Calculated properties

According to r2SCAN, monoclinic KMo2Cl5F2 (C2) has a ΔE_f of -1.76 eV atom⁻¹.
According to r²SCAN+rVV10, ZnGeP2 (P-4m2) has a ΔE_f of -0.25 eV atom⁻¹. As measured, ZnGeP2 (I-42d) has a formation enthalpy of -96.7 kJ/mol.
At the r2SCAN level, tetragonal Pr2Mn2O3Se2 (I4/mmm) shows a ΔE_f of -2.44 eV atom⁻¹.
At the HSEsol level, tetragonal LiBaYAs2 (I-4m2) shows a ΔE_f of -1.25 eV atom⁻¹.
At the r2SCAN level, Y3Cu3O7 (Cm) shows a ΔE_f of -2.46 eV atom⁻¹.
At the r²SCAN+U level, K3Cr4F12 (Amm2) shows a ΔE_f of -2.91 eV atom⁻¹.
At the r²SCANh level, tetragonal Cd2AlPN4 (I-42m) shows a ΔE_f of -0.48 eV atom⁻¹.
At the r2SCAN level, Fe2WAl (Fm-3m) shows a ΔE_f of -0.11 eV atom⁻¹.
At the HSE06 level, trigonal Ba2Fe5O8(BO3) (P3) shows a ΔE_f of -2.17 eV atom⁻¹.
According to r2SCAN, trigonal Na2Al2O(BO3)2 (P-31c) has a ΔE_f of -2.77 eV atom⁻¹.
According to r²SCAN+D4, CSCl6 (P-1) has a ΔE_f of -0.19 eV atom⁻¹.
According to PBE, orthorhombic PbAl2O4 (Amm2) has a ΔE_f of -2.42 eV atom⁻¹.
At the r2SCAN level, orthorhombic RhNbO4 (Cmm2) shows a ΔE_f of -2.04 eV atom⁻¹.
At the r2SCAN level, tetragonal K2LaClF4 (P4/mmm) shows a ΔE_f of -3.55 eV atom⁻¹.
According to r²SCAN+rVV10, rhombohedral LaAcTe2 (R-3m) has a ΔE_f of -1.80 eV atom⁻¹.
At the r2SCAN level, hexagonal Ti2Cd7B2 (P-6m2) shows a ΔE_f of -0.32 eV atom⁻¹.
At the r2SCAN level, cubic Zr2Nb6C7 (Fm-3m) shows a ΔE_f of -0.74 eV atom⁻¹.
According to r2SCAN, orthorhombic Y2GaGe2 (Immm) has a ΔE_f of -0.80 eV atom⁻¹.
According to r²SCAN+U, rhombohedral CaPtF6 (R-3) has a ΔE_f of -2.60 eV atom⁻¹.
At the r²SCAN+rVV10 level, Ga4B9N9S4 (R-3m) shows a ΔE_f of -1.20 eV atom⁻¹.
According to r²SCAN+rVV10, tetragonal Na2CdCl4 (I-42d) has a ΔE_f of -1.80 eV atom⁻¹.
According to r2SCAN, tetragonal BaRhPdAs2 (I-4m2) has a ΔE_f of -0.83 eV atom⁻¹.
According to r²SCAN0, cubic HeCs2SiF6 (Fm-3m) has a ΔE_f of -3.17 eV atom⁻¹.
According to PBE, orthorhombic CsCuS2 (Cmcm) has a ΔE_f of -0.59 eV atom⁻¹.
According to r2SCAN, Ni3PdS4 (P42/m) has a ΔE_f of -0.38 eV atom⁻¹.
According to r2SCAN, Cs3LiSn4 (Cmcm) has a ΔE_f of -0.36 eV atom⁻¹.
At the r²SCAN+rVV10 level, monoclinic SrZrGeO5 (C2/c) shows a ΔE_f of -3.04 eV atom⁻¹.
According to r2SCAN, triclinic Y5Pd4 (P-1) has a ΔE_f of -0.79 eV atom⁻¹.
At the LDA level, LaPt2Al3 (P6/mmm) shows a ΔE_f of -0.98 eV atom⁻¹.
According to r2SCAN, KOsO4 (I-4) has a ΔE_f of -1.40 eV atom⁻¹.
According to r2SCAN, orthorhombic Cs2KOsO6 (Pmn21) has a ΔE_f of -1.44 eV atom⁻¹.
At the r2SCAN level, orthorhombic Ca3CrN3 (Cmcm) shows a ΔE_f of -1.09 eV atom⁻¹.